cubic YZn (110)/orthorhombic BaCu2S2 (001) stack by r²SCAN+rVV10 with HSE06 band edges (remark: this method failed a lab check: a barrier's change between two metals on one substrate) → electron barrier 0.92 eV, hole barrier 1.11 eV
hexagonal Pd2Si (0001)/orthorhombic CaSc2O4 (100) stack by r²SCAN+rVV10 with HSE06 band edges (remark: this method failed a lab check: a barrier's change between two metals on one substrate) → electron barrier 2.38 eV, hole barrier 2.81 eV
monolayer WS2–a-Mg2Ta2O7 interface by r²SCAN with hybrid band edges (remark: a learned potential made the glass; this method failed its lab check) → electron barrier 1.782 eV, hole barrier 2.42 eV
monolayer WSSe (S side down) on W(100) by r²SCAN+rVV10 with HSE06 band edges (remark: this method failed a lab check: a barrier's change between two contacts, against spectra) → electron barrier 0.558 eV, hole barrier 1.372 eV
Ni3B on top of AlGaAs2 (001) by r²SCAN with HSE06 band edges (remark: this method failed its lab check) → electron barrier 0.91 eV, hole barrier 0.83 eV
TaB on top of β-Ga2O3 (100) by r²SCAN with HSE06 band edges (remark: this method failed its lab check) → electron barrier 0.30 eV, hole barrier 3.88 eV
hexagonal Ti5Si3 (10-10)/cubic InP (110) stack by r²SCAN+rVV10 with HSE06 band edges (remark: this method failed a lab check: a barrier's change between two metals on one substrate) → electron barrier 0.41 eV, hole barrier 0.97 eV
ScPd3 on AlP(001) by r²SCAN with HSE06 band edges (remark: this method failed its lab check) → electron barrier 0.45 eV, hole barrier 1.80 eV
Pm-3m ThTe(111) on P63/mmc InSe(0001) by r²SCAN+rVV10 with HSE06 band edges (remark: this method failed a lab check: a barrier's change between two metals on one substrate) → electron barrier 0.84 eV, hole barrier 0.28 eV
TiN (001) coating on tetragonal zirconia-type ZrO2 (101) by r²SCAN+rVV10 with HSE06 band edges → electron barrier 1.22 eV; vs observed: TiN on ZrO2: Schottky barrier for electrons 2 eV (film, in ZrO2/SrO/ZrO2 capacitor stack, approximate, internal photoemission)
orthorhombic Hf3AlN (010)/cubic Li2Te (110) stack by r²SCAN+rVV10 with HSE06 band edges (remark: this method failed a lab check: a barrier's change between two metals on one substrate) → electron barrier 1.09 eV, hole barrier 1.83 eV
rhombohedral PdCoO2 (0001)/orthorhombic YScO3 (110) stack by r²SCAN+rVV10 with HSE06 band edges (remark: this method failed a lab check: a barrier's change between two metals on one substrate) → electron barrier 3.69 eV, hole barrier 2.62 eV